- BaAu3Ga (I4mm): r2SCAN intensity reflection coefficient at 450 nm 60 %, intensity reflection coefficient at 550 nm 64 %, intensity reflection coefficient at 633 nm 52 %, intensity reflection coefficient at 650 nm 48 %
- Co4AlS8 (F-43m): r2SCAN intensity reflection coefficient at 450 nm 42 %, intensity reflection coefficient at 550 nm 43 %, intensity reflection coefficient at 633 nm 44 %, intensity reflection coefficient at 650 nm 43 %